transition-state theory on rev-vdW-DF2//r²SCAN+rVV10 run on amorphous Si₃N₄ with 4.3×10¹⁴ cm⁻² NH₂ and 4.3×10¹⁴ cm⁻² NH, reaction N-H* + Hf(NEtMe)4 → N-Hf(NEtMe)3* + HNEtMe (Hf(NEtMe)4 = tetrakis(ethylmethylamido)hafnium) at a full inhibitor layer of butanal (bound by butanal → C4H8O*; 0.9 per nm²), 1.16 nm² slab cell, gas phase at 10 Pa (remark: not checked against measurements; crowded by its periodic images; its edge-sharing tetrahedra may be unusually reactive; one patch of a glass that a learned potential made; the slab has a lower form; with estimated vibrations) finished: log10 of the site-normalized net reaction rate in s⁻¹ at 150 °C, with competing channels neglected = 0.3, log10 of the site-normalized net reaction rate in s⁻¹ at 250 °C, with competing channels neglected = -0.8, log10 of the site-normalized net reaction rate in s⁻¹ at 350 °C, with competing channels neglected = -1.6